Calculated properties

TiSiC2 in P63mc / LDA / average electron effective mass 0.66 mₑ